Computed values

crystal & space group & system & method & result \\
\hline
Sn$_2$Si$_5$Ge$_7$ & Imm2, No. 44 & ordering with Imm2 symmetry, 29% of pairs unlike & r2SCAN & a 4.034 Å; unit cell dimension b 28.34 Å; length of lattice vector c 5.688 Å; mass per unit volume 4.527 g/cm3; nearest-neighbor distance averaged over all atoms 2.426 Å \\
ScInN$_2$ & P4/mmm, No. 123 & - & PBEsol & a 3.213 Å; length of lattice vector c 4.601 Å; mass per unit volume 6.564 g/cm3; nearest-neighbor distance averaged over all atoms 2.272 Å \\